Simulation summary

Q: What does SevenNet-l3i5 (machine-learned potential) give for Pd3Si4 (space group C2/m) (remark: without LO-TO splitting)?
A: The maximum zone-center phonon frequency (no LO-TO splitting) is 372 1/cm.